| Formula | System | Theory | Remark | Result |
|---|---|---|---|---|
| 3L-WSe2 in the AbA-BcB-AbA configuration | anions in capital letters, lowest plane first, gate-doped equally from both sides, carrier distribution at 300 K, atoms not allowed to move | rev-vdW-DF2 with spin-orbit coupling | not checked against measurements; rough if the carriers fill a light pocket | Fermi level minus the valence band maximum with 3×10¹³ holes per cm² -36 meV; Fermi level minus the valence band maximum with 1×10¹³ holes per cm² 9 meV; Fermi level minus the valence band maximum with 0.3×10¹³ holes per cm² 38 meV; Fermi level minus the conduction band minimum with 0.3×10¹³ electrons per cm² -44 meV; Fermi level minus the conduction band minimum with 1×10¹³ electrons per cm² -7 meV; Fermi level minus the conduction band minimum with 3×10¹³ electrons per cm² 37 meV |
| 4-layer stack of H-MoTe2 in AbA BcB AbA BcB stacking | anions in capital letters, lowest plane first, gate-doped equally from both sides, carrier distribution at 300 K, atoms not allowed to move | rev-vdW-DF2 with spin-orbit coupling | not checked against measurements; rough if the carriers fill a light pocket | Fermi level minus the valence band maximum with 3×10¹³ holes per cm² -29 meV; Fermi level minus the valence band maximum with 1×10¹³ holes per cm² 10 meV; Fermi level minus the valence band maximum with 0.3×10¹³ holes per cm² 44 meV; Fermi level minus the conduction band minimum with 0.3×10¹³ electrons per cm² -63 meV; Fermi level minus the conduction band minimum with 1×10¹³ electrons per cm² -30 meV; Fermi level minus the conduction band minimum with 3×10¹³ electrons per cm² 4 meV |
| 3R-stacked bilayer MoSe2 (AbA BcB) | anions in capital letters, lowest plane first, gate-doped equally from both sides, carrier distribution at 300 K, atoms not allowed to move | rev-vdW-DF2 | not checked against measurements; rough if the carriers fill a light pocket | Fermi level minus the valence band maximum with 3×10¹³ holes per cm² -46 meV; Fermi level minus the valence band maximum with 1×10¹³ holes per cm² 4 meV; Fermi level minus the valence band maximum with 0.3×10¹³ holes per cm² 41 meV; Fermi level minus the conduction band minimum with 0.3×10¹³ electrons per cm² -71 meV; Fermi level minus the conduction band minimum with 1×10¹³ electrons per cm² -38 meV; Fermi level minus the conduction band minimum with 3×10¹³ electrons per cm² -4 meV |
| a parallel bilayer of GaSe in AbbA BccB stacking | sites lettered from the bottom, anions in capitals, doped by two symmetric gates, carriers at 300 K, atoms held fixed | rev-vdW-DF2 with spin-orbit coupling | not checked against measurements; rough if the carriers fill a light pocket | Fermi level minus the valence band maximum with 3×10¹³ holes per cm² 17 meV; Fermi level minus the valence band maximum with 1×10¹³ holes per cm² 51 meV; Fermi level minus the valence band maximum with 0.3×10¹³ holes per cm² 84 meV; Fermi level minus the conduction band minimum with 0.3×10¹³ electrons per cm² 69 meV; Fermi level minus the conduction band minimum with 1×10¹³ electrons per cm² 158 meV; Fermi level minus the conduction band minimum with 3×10¹³ electrons per cm² 297 meV |
| 4-layer stack of InSe in AbbA BccB AbbA BccB stacking | anions in capital letters, lowest plane first, gate-doped equally from both sides, carrier distribution at 300 K, atoms not allowed to move | rev-vdW-DF2 with spin-orbit coupling | not checked against measurements; rough if the carriers fill a light pocket | Fermi level minus the valence band maximum with 3×10¹³ holes per cm² 5 meV; Fermi level minus the valence band maximum with 1×10¹³ holes per cm² 43 meV; Fermi level minus the valence band maximum with 0.3×10¹³ holes per cm² 77 meV; Fermi level minus the conduction band minimum with 0.3×10¹³ electrons per cm² 73 meV; Fermi level minus the conduction band minimum with 1×10¹³ electrons per cm² 154 meV; Fermi level minus the conduction band minimum with 3×10¹³ electrons per cm² 407 meV |
| AbBcA BaCcB-stacked bilayer In2S3 (α-In2Se3 structure) with the tetrahedral sides facing outward | anions in capital letters, lowest plane first, gate-doped equally from both sides, carrier distribution at 300 K, atoms not allowed to move | rev-vdW-DF2 | not checked against measurements; rough if the carriers fill a light pocket | Fermi level minus the valence band maximum with 3×10¹³ holes per cm² 38 meV; Fermi level minus the valence band maximum with 1×10¹³ holes per cm² 68 meV; Fermi level minus the valence band maximum with 0.3×10¹³ holes per cm² 100 meV; Fermi level minus the conduction band minimum with 0.3×10¹³ electrons per cm² 34 meV; Fermi level minus the conduction band minimum with 1×10¹³ electrons per cm² 102 meV; Fermi level minus the conduction band minimum with 3×10¹³ electrons per cm² 282 meV |
| double-layer MoSSe with AbA BcB stacking order and S-terminated outer surfaces (planes S, Mo, Se, Se, Mo, S) | anions in capital letters, lowest plane first, gate-doped equally from both sides, carrier distribution at 300 K, atoms not allowed to move | rev-vdW-DF2 with spin-orbit coupling | not checked against measurements; rough if the carriers fill a light pocket | Fermi level minus the valence band maximum with 3×10¹³ holes per cm² -40 meV; Fermi level minus the valence band maximum with 1×10¹³ holes per cm² 7 meV; Fermi level minus the valence band maximum with 0.3×10¹³ holes per cm² 44 meV; Fermi level minus the conduction band minimum with 0.3×10¹³ electrons per cm² -65 meV; Fermi level minus the conduction band minimum with 1×10¹³ electrons per cm² -31 meV; Fermi level minus the conduction band minimum with 3×10¹³ electrons per cm² 3 meV |
| van der Waals stack of 4 WS2 monolayers arranged as AbA/BcB/AbA/BcB | anions in capital letters, lowest plane first, gate-doped equally from both sides, carrier distribution at 300 K, atoms not allowed to move | rev-vdW-DF2 with spin-orbit coupling | not checked against measurements; rough if the carriers fill a light pocket | Fermi level minus the valence band maximum with 3×10¹³ holes per cm² -93 meV; Fermi level minus the valence band maximum with 1×10¹³ holes per cm² -24 meV; Fermi level minus the valence band maximum with 0.3×10¹³ holes per cm² 20 meV; Fermi level minus the conduction band minimum with 0.3×10¹³ electrons per cm² -49 meV; Fermi level minus the conduction band minimum with 1×10¹³ electrons per cm² -13 meV; Fermi level minus the conduction band minimum with 3×10¹³ electrons per cm² 29 meV |
| 3-layer stack of BN in Ab Bc Ab stacking | anions in capital letters, lowest plane first, gate-doped equally from both sides, carrier distribution at 300 K, atoms not allowed to move | rev-vdW-DF2 with spin-orbit coupling | not checked against measurements; rough if the carriers fill a light pocket | Fermi level minus the valence band maximum with 3×10¹³ holes per cm² -7 meV; Fermi level minus the valence band maximum with 1×10¹³ holes per cm² 29 meV; Fermi level minus the valence band maximum with 0.3×10¹³ holes per cm² 63 meV |
| antiparallel bilayer HfSe2 with AbC AcB stacking | anions in capital letters, lowest plane first, gate-doped equally from both sides, carrier distribution at 300 K, atoms not allowed to move | r²SCAN+rVV10 | not checked against measurements; rough if the carriers fill a light pocket | Fermi level minus the valence band maximum with 3×10¹³ holes per cm² -108 meV; Fermi level minus the valence band maximum with 1×10¹³ holes per cm² -36 meV; Fermi level minus the valence band maximum with 0.3×10¹³ holes per cm² 14 meV; Fermi level minus the conduction band minimum with 0.3×10¹³ electrons per cm² -58 meV; Fermi level minus the conduction band minimum with 1×10¹³ electrons per cm² -28 meV; Fermi level minus the conduction band minimum with 3×10¹³ electrons per cm² 7 meV |
| a parallel bilayer of GaS in AbbA BccB stacking | sites lettered from the bottom, anions in capitals, doped by two symmetric gates, carriers at 300 K, atoms held fixed | rev-vdW-DF2 with spin-orbit coupling | not checked against measurements; rough if the carriers fill a light pocket | Fermi level minus the valence band maximum with 3×10¹³ holes per cm² 31 meV; Fermi level minus the valence band maximum with 1×10¹³ holes per cm² 63 meV; Fermi level minus the valence band maximum with 0.3×10¹³ holes per cm² 96 meV; Fermi level minus the conduction band minimum with 0.3×10¹³ electrons per cm² -33 meV; Fermi level minus the conduction band minimum with 1×10¹³ electrons per cm² 7 meV; Fermi level minus the conduction band minimum with 3×10¹³ electrons per cm² 60 meV |
| an antiparallel bilayer of ZrSe2 in AbC AcB stacking | sites lettered from the bottom, anions in capitals, doped by two symmetric gates, carriers at 300 K, atoms held fixed | LDA | not checked against measurements; rough if the carriers fill a light pocket | Fermi level minus the valence band maximum with 3×10¹³ holes per cm² -153 meV; Fermi level minus the valence band maximum with 1×10¹³ holes per cm² -62 meV; Fermi level minus the valence band maximum with 0.3×10¹³ holes per cm² 4 meV; Fermi level minus the conduction band minimum with 0.3×10¹³ electrons per cm² -49 meV; Fermi level minus the conduction band minimum with 1×10¹³ electrons per cm² -17 meV; Fermi level minus the conduction band minimum with 3×10¹³ electrons per cm² 18 meV |
| an antiparallel bilayer of HfS2 in AbC AcB stacking | sites lettered from the bottom, anions in capitals, doped by two symmetric gates, carriers at 300 K, atoms held fixed | rev-vdW-DF2 with spin-orbit coupling | not checked against measurements; rough if the carriers fill a light pocket | Fermi level minus the valence band maximum with 3×10¹³ holes per cm² -135 meV; Fermi level minus the valence band maximum with 1×10¹³ holes per cm² -66 meV; Fermi level minus the valence band maximum with 0.3×10¹³ holes per cm² -11 meV; Fermi level minus the conduction band minimum with 0.3×10¹³ electrons per cm² -61 meV; Fermi level minus the conduction band minimum with 1×10¹³ electrons per cm² -28 meV; Fermi level minus the conduction band minimum with 3×10¹³ electrons per cm² 8 meV |
| 3R-stacked bilayer MoS2 (AbA BcB) | anions in capital letters, lowest plane first, gate-doped equally from both sides, carrier distribution at 300 K, atoms not allowed to move | r²SCAN+rVV10 | not checked against measurements; rough if the carriers fill a light pocket | Fermi level minus the valence band maximum with 3×10¹³ holes per cm² -67 meV; Fermi level minus the valence band maximum with 1×10¹³ holes per cm² -8 meV; Fermi level minus the valence band maximum with 0.3×10¹³ holes per cm² 32 meV; Fermi level minus the conduction band minimum with 0.3×10¹³ electrons per cm² -35 meV; Fermi level minus the conduction band minimum with 1×10¹³ electrons per cm² -2 meV; Fermi level minus the conduction band minimum with 3×10¹³ electrons per cm² 34 meV |
| antiparallel bilayer SnSe2 with AbC AcB stacking | anions in capital letters, lowest plane first, gate-doped equally from both sides, carrier distribution at 300 K, atoms not allowed to move | LDA | not checked against measurements; rough if the carriers fill a light pocket | Fermi level minus the valence band maximum with 3×10¹³ holes per cm² 0 meV; Fermi level minus the valence band maximum with 1×10¹³ holes per cm² 36 meV; Fermi level minus the valence band maximum with 0.3×10¹³ holes per cm² 70 meV; Fermi level minus the conduction band minimum with 0.3×10¹³ electrons per cm² -36 meV; Fermi level minus the conduction band minimum with 1×10¹³ electrons per cm² 5 meV; Fermi level minus the conduction band minimum with 3×10¹³ electrons per cm² 67 meV |
| double-layer WSSe with AbA BcB stacking order and S-terminated outer surfaces (planes S, W, Se, Se, W, S) | anions in capital letters, lowest plane first, gate-doped equally from both sides, carrier distribution at 300 K, atoms not allowed to move | rev-vdW-DF2 with spin-orbit coupling | not checked against measurements; rough if the carriers fill a light pocket | Fermi level minus the valence band maximum with 3×10¹³ holes per cm² -56 meV; Fermi level minus the valence band maximum with 1×10¹³ holes per cm² -20 meV; Fermi level minus the valence band maximum with 0.3×10¹³ holes per cm² 15 meV; Fermi level minus the conduction band minimum with 0.3×10¹³ electrons per cm² -48 meV; Fermi level minus the conduction band minimum with 1×10¹³ electrons per cm² -12 meV; Fermi level minus the conduction band minimum with 3×10¹³ electrons per cm² 30 meV |